{"compound": "the aqueous oxidation of the Ge-Si bond of Ge(OH)3-SiH3 (a cluster model of SiGe) by H2O2 with HF", "system": "3 further explicit waters, etchant at 1 mol/L, its parts already together, an alternative to the lowest path found, multistep oxidation", "method": "ωB97M-V/C-PCM//B3LYP-D4", "remark": "this method missed its lab check; rough, as a constrained structure stands in for a saddle; ωB97M-V's barriers for Ge and SiGe are far above those from measured etch rates", "Gibbs free energy of activation ΔG‡ at 25 °C for the greatest climb from the reactants or any previously reached minimum [kJ/mol]": 89.7}
{"compound": "Si-O bond breaking by OH⁻(aq) in a cluster model of hydrogen silsesquioxane (SiH3-OSiH3)", "system": "plus 3 explicit H2O, etchant conc. 1 M, proceeding associatively", "method": "r²SCAN-D4/SMD//B3LYP-D4", "remark": "this method missed its lab check", "Gibbs free energy of activation ΔG‡ at 25 °C for the greatest climb from the reactants or any previously reached minimum [kJ/mol]": 28.4, "decadic logarithm of the Eyring–Polanyi rate per bond in s⁻¹ at 25 °C with etchant at 1 mol dm⁻³": 7.8}
{"compound": "the aqueous cleavage of the Si-Ge bond of SiH(GeH3)F-GeH3 (a cluster model of SiGe) by OH⁻", "system": "3 further explicit waters, etchant at 1 mol/L, associative path", "method": "ωB97M-V/C-PCM//B3LYP-D4", "remark": "this method missed its lab check; ωB97M-V's barriers for Ge and SiGe are far above those from measured etch rates", "Gibbs free energy of activation ΔG‡ at 25 °C for the greatest climb from the reactants or any previously reached minimum [kJ/mol]": 29.3, "decadic logarithm of the Eyring–Polanyi rate per bond in s⁻¹ at 25 °C with etchant at 1 mol dm⁻³": 7.7}
{"compound": "the aqueous cleavage of the B-O bond of [BF3-OSiH3]⁻ (a cluster model of borosilicate glass) by water (helped by H3PO4)", "system": "3 further explicit waters, etchant at 1 mol/L, direct path with no adduct", "method": "LC-ωPBE-D3(BJ)/SMD//B3LYP-D4", "remark": "this method missed its lab check", "Gibbs free energy of activation ΔG‡ at 25 °C for the greatest climb from the reactants or any previously reached minimum [kJ/mol]": 138.1, "decadic logarithm of the Eyring–Polanyi rate per bond in s⁻¹ at 25 °C with etchant at 1 mol dm⁻³": -11.4}
{"compound": "aqueous cleavage of the Si-Si bond of Si(NH2)3-SiH3 (a cluster model of silicon-rich nitride) by water", "system": "associative mechanism in pure water, 3 extra explicit H2O, alternative to the lowest-energy path found", "method": "ωB97M-V/SMD//B3LYP-D4", "remark": "this method missed its lab check", "Gibbs free energy of activation ΔG‡ at 25 °C for the greatest climb from the reactants or any previously reached minimum [kJ/mol]": 73.8}
{"compound": "Mo-O bond breaking by HF(aq) in MoO3 modeled as a MoO2(OH)-OMoO2OH cluster", "system": "without additional explicit water molecules, etchant 1 mol L⁻¹, route in which the metal binds the incoming group first", "method": "PBE0-D3(BJ)/SMD//B3LYP-D4", "remark": "this method missed its lab check; the metal has fewer neighbors than in many solids, so may react far more easily than its film; the metal may hold too few waters; ωB97M-V's barriers on metals are below measured ones; forms with a further bridge, which can be much lower, were left out", "Gibbs free energy of activation ΔG‡ at 25 °C for the greatest climb from the reactants or any previously reached minimum [kJ/mol]": 40.9, "decadic logarithm of the Eyring–Polanyi rate per bond in s⁻¹ at 25 °C with etchant at 1 mol dm⁻³": 5.6}
{"compound": "aqueous cleavage of the Si-H bond of Si-H on the dimer of a nine-atom cage cut from Si(100) and capped with H (a cluster model of silicon) by acid hydrolysis with H3O⁺", "system": "direct mechanism with no adduct intermediate, 3 additional explicit waters, etchant concentration 1 mol/L", "method": "ωB97M-V/C-PCM//B3LYP-D4", "remark": "this method missed its lab check; probably too high, as the hydronium must stay beside the bond", "Gibbs free energy of activation ΔG‡ at 25 °C for the greatest climb from the reactants or any previously reached minimum [kJ/mol]": 185.1, "decadic logarithm of the Eyring–Polanyi rate per bond in s⁻¹ at 25 °C with etchant at 1 mol dm⁻³": -19.6}
{"compound": "aqueous-phase oxidation of GeF3-SnH3 (a cluster representing GeSn) at the Ge-Sn bond by the HO2⁻ ion", "system": "3 further explicit waters, etchant at 1 mol/L, a second alternative to the lowest path found, multistep oxidation", "method": "r²SCAN-D4/SMD//B3LYP-D4", "remark": "this method missed its lab check; rough, as a constrained structure stands in for a saddle", "Gibbs free energy of activation ΔG‡ at 25 °C for the greatest climb from the reactants or any previously reached minimum [kJ/mol]": 57.9}
{"compound": "Si–O bond cleavage by aqueous OH⁻ in the low-k organosilicate cluster model Si(CH3)F2-OSiH3", "system": "plus 3 explicit H2O, etchant conc. 1 M, proceeding associatively", "method": "DLPNO-CCSD(T)/CBS//B3LYP-D4 plus ωB97M-V/SMD solvation", "remark": "this method missed its lab check", "Gibbs free energy of activation ΔG‡ at 25 °C for the greatest climb from the reactants or any previously reached minimum [kJ/mol]": 49.9, "decadic logarithm of the Eyring–Polanyi rate per bond in s⁻¹ at 25 °C with etchant at 1 mol dm⁻³": 4.0}
{"compound": "the aqueous cleavage of the Si-N bond of Si(NHSiH3)2F-NHSiH3 (a cluster model of silicon nitride) by HF with H3PO4", "system": "3 further explicit waters, etchant at 1 mol/L, its parts already together, associative path", "method": "PBE0-D3(BJ)/SMD//B3LYP-D4", "remark": "this method missed its lab check; another of the molecules may react from a side branch more easily; rough, as its top isn't a saddle; ωB97M-V's Si-N barriers are far below those from measured etch rates", "Gibbs free energy of activation ΔG‡ at 25 °C for the greatest climb from the reactants or any previously reached minimum [kJ/mol]": 39.3, "log₁₀(k_TST/s⁻¹) per bond (25 °C, [preassociated etchant] = 1 M)": 5.9}
{"compound": "water-induced Si–O bond scission in aqueous Si(OH)2F-OSiH3 (a molecular model of SiO2)", "system": "in neat water with 4 additional explicit waters, associative route", "method": "PBE0-D3(BJ)/SMD//B3LYP-D4", "remark": "this method missed its lab check", "Gibbs free energy of activation ΔG‡ at 25 °C for the greatest climb from the reactants or any previously reached minimum [kJ/mol]": 56.4, "common logarithm of the transition-state theory (TST) rate per bond per second in pure water at 25 °C": 2.9}
{"compound": "the aqueous cleavage of the Ge-O bond of GeH(SiH3)2-OH (a cluster model of SiGe) by acid hydrolysis with H3O⁺", "system": "3 further explicit waters, etchant at 1 mol/L, associative path", "method": "ωB97M-V/C-PCM//B3LYP-D4", "remark": "this method missed its lab check", "Gibbs free energy of activation ΔG‡ at 25 °C for the greatest climb from the reactants or any previously reached minimum [kJ/mol]": 20.3, "decadic logarithm of the Eyring–Polanyi rate per bond in s⁻¹ at 25 °C with etchant at 1 mol dm⁻³": 9.2}
{"compound": "breaking of the Si-Si bond in SiH2(NH2)-SiH3 by HF2⁻ in water (silicon-rich nitride modelled as a cluster)", "system": "plus 3 explicit H2O, etchant conc. 1 M, proceeding associatively", "method": "ωB97M-V/SMD//B3LYP-D4", "remark": "this method missed its lab check", "Gibbs free energy of activation ΔG‡ at 25 °C for the greatest climb from the reactants or any previously reached minimum [kJ/mol]": 40.0, "decadic logarithm of the Eyring–Polanyi rate per bond in s⁻¹ at 25 °C with etchant at 1 mol dm⁻³": 5.8, "log_10 of the second-order transition-state theory rate constant per bond in M⁻¹ s⁻¹ (25 °C, dilute limit)": 5.8}
{"compound": "the aqueous cleavage of the In-P bond of In(OH)2(H2O)-PH2 (a cluster model of InP) by HF", "system": "2 further explicit waters, etchant at 1 mol/L, an alternative to the lowest path found, a path on which the metal first binds the new group", "method": "r²SCAN-D4/SMD//B3LYP-D4", "remark": "this method missed its lab check; the metal has fewer neighbors than in many solids, so may react far more easily than its film; the metal may hold too few waters; ωB97M-V's barriers on metals are below measured ones", "Gibbs free energy of activation ΔG‡ at 25 °C for the greatest climb from the reactants or any previously reached minimum [kJ/mol]": 81.5}
{"compound": "the aqueous cleavage of the Si-C bond of Si(OH)2-CH2 in the ring Si(OH)2CH2(SiH2CH2) (a cluster model of SiC or SiCO) by HF", "system": "3 further explicit waters, etchant at 1 mol/L, an alternative to the lowest path found, dissociative path", "method": "LC-ωPBE-D3(BJ)/SMD//B3LYP-D4", "remark": "this method missed its lab check; rough, as a constrained structure stands in for a saddle", "Gibbs free energy of activation ΔG‡ at 25 °C for the greatest climb from the reactants or any previously reached minimum [kJ/mol]": 114.7}
{"compound": "the aqueous cleavage of the Hf-O bond of Hf(OH)3-OHf(OH)3 (a cluster model of HfO2) by acid hydrolysis with H3O⁺", "system": "4 further explicit waters, etchant at 1 mol/L, hydrolysis", "method": "PBE0-D3(BJ)/SMD//B3LYP-D4", "remark": "this method missed its lab check; the metal has fewer neighbors than in many solids, so may react far more easily than its film; the metal may hold too few waters; ωB97M-V's barriers on metals are below measured ones; forms with a further bridge, which can be much lower, were left out", "Gibbs free energy of activation ΔG‡ at 25 °C for the greatest climb from the reactants or any previously reached minimum [kJ/mol]": 52.7, "decadic logarithm of the Eyring–Polanyi rate per bond in s⁻¹ at 25 °C with etchant at 1 mol dm⁻³": 3.6}
{"compound": "aqueous etching of the Si–O linkage of the cluster Si(OH)3-OB(OH)2, modelling borosilicate glass, by OH⁻ and N(CH3)4⁺", "system": "extra explicit H2O: 3, etchant: 1 mol/L, preassociated, mechanism: associative", "method": "ωB97M-V/C-PCM//B3LYP-D4", "remark": "this method missed its lab check", "Gibbs free energy of activation ΔG‡ at 25 °C for the greatest climb from the reactants or any previously reached minimum [kJ/mol]": 52.2, "log₁₀(k_TST/s⁻¹) per bond (25 °C, [preassociated etchant] = 1 M)": 3.6}
{"compound": "aqueous oxidation of the Si-H bond of Si-H at a corner of a ten-atom cage cut from silicon and capped with H, as on a (111) face (a cluster model of silicon) by H2SO5", "system": "3 more explicit waters, c(etchant) = 1 mol/L, etchant preassembled, oxidation in one step", "method": "LC-ωPBE-D3(BJ)/SMD//B3LYP-D4", "remark": "this method missed its lab check; B3LYP-D4 and ωB97M-V disagree, so the saddle may be misplaced", "Gibbs free energy of activation ΔG‡ at 25 °C for the greatest climb from the reactants or any previously reached minimum [kJ/mol]": 150.5, "log₁₀(k_TST/s⁻¹) per bond (25 °C, [preassociated etchant] = 1 M)": -13.6}
{"compound": "oxidation of the Si-Si bond in the silicon cluster model Si(SiH3)2F-SiH3 by H2SO5 in aqueous solution", "system": "3 explicit H2O added, c(etchant) = 1 mol/L, etchant parts already associated, alternative path other than the lowest, one-step oxidation", "method": "ωB97M-V/C-PCM//B3LYP-D4", "remark": "this method missed its lab check", "Gibbs free energy of activation ΔG‡ at 25 °C for the greatest climb from the reactants or any previously reached minimum [kJ/mol]": 129.9}
{"compound": "the aqueous cleavage of the Si-Si bond of SiH2-SiH2 in the ring SiH2(SiH2)5 (a cluster model of amorphous silicon) by F⁻", "system": "3 further explicit waters, etchant at 1 mol/L, an alternative to the lowest path found, associative path", "method": "ωB97M-V/SMD//B3LYP-D4", "remark": "this method missed its lab check; rough, as a constrained structure stands in for a saddle", "Gibbs free energy of activation ΔG‡ at 25 °C for the greatest climb from the reactants or any previously reached minimum [kJ/mol]": 93.1}
{"compound": "aqueous cleavage of the Si-N bond of Si(OPO(OH)2)(OH)2-NHSiH3 (a cluster model of nitride in phosphoric acid) by HF2⁻ with NH4⁺", "system": "extra explicit H2O: 3, etchant: 1 mol/L, preassociated, mechanism: associative", "method": "PBE0-D3(BJ)/SMD//B3LYP-D4", "remark": "this method missed its lab check; ωB97M-V's Si-N barriers are far below those from measured etch rates", "Gibbs free energy of activation ΔG‡ at 25 °C for the greatest climb from the reactants or any previously reached minimum [kJ/mol]": 21.9, "log₁₀(k_TST/s⁻¹) per bond (25 °C, [preassociated etchant] = 1 M)": 9.0}
{"compound": "aqueous cleavage of the Si-C bond of Si(OH)2F-CH2SiH3 (a cluster model of SiC or SiCO) by HF with H3O⁺", "system": "extra explicit H2O: 3, etchant: 1 mol/L, preassociated, mechanism: associative", "method": "LC-ωPBE-D3(BJ)/SMD//B3LYP-D4", "remark": "this method missed its lab check", "Gibbs free energy of activation ΔG‡ at 25 °C for the greatest climb from the reactants or any previously reached minimum [kJ/mol]": 154.7, "log₁₀(k_TST/s⁻¹) per bond (25 °C, [preassociated etchant] = 1 M)": -14.3}
{"compound": "aqueous cleavage of the Si-O bond of Si(CH3)2-O in the ring Si(CH3)2O(SiH2O)3 (a cluster model of a low-k organosilicate) by F⁻", "system": "plus 3 explicit H2O, etchant conc. 1 M, proceeding associatively", "method": "ωB97M-V/SMD//B3LYP-D4", "remark": "this method missed its lab check", "Gibbs free energy of activation ΔG‡ at 25 °C for the greatest climb from the reactants or any previously reached minimum [kJ/mol]": 78.4, "decadic logarithm of the Eyring–Polanyi rate per bond in s⁻¹ at 25 °C with etchant at 1 mol dm⁻³": -0.9, "log_10 of the second-order transition-state theory rate constant per bond in M⁻¹ s⁻¹ (25 °C, dilute limit)": -0.9}
{"compound": "the aqueous cleavage of the Sn-O bond of Sn(OH)F2-OSn(OH)3 (a cluster model of SnO2) by HCl", "system": "3 further explicit waters, etchant at 1 mol/L, its parts already together, a path on which the metal first binds the new group", "method": "r²SCAN-D4/SMD//B3LYP-D4", "remark": "this method missed its lab check; the metal has fewer neighbors than in many solids, so may react far more easily than its film; the metal may hold too few waters; ωB97M-V's barriers on metals are below measured ones; forms with a further bridge, which can be much lower, were left out", "Gibbs free energy of activation ΔG‡ at 25 °C for the greatest climb from the reactants or any previously reached minimum [kJ/mol]": 58.8, "log₁₀(k_TST/s⁻¹) per bond (25 °C, [preassociated etchant] = 1 M)": 2.5}